- SiO2 on (110) silicon, Si atom (bonded to 3 Si at 2.36 to 2.49 Å; 2.1 Å from the defect's centre; 7.0 Å into the Si from the interface) at a Si vacancy (charge 0; 6.7 Å into the Si from the interface) in a stack: HSE06 (remark: one small model of the interface) Si IAO charge (ground state) -0.02 e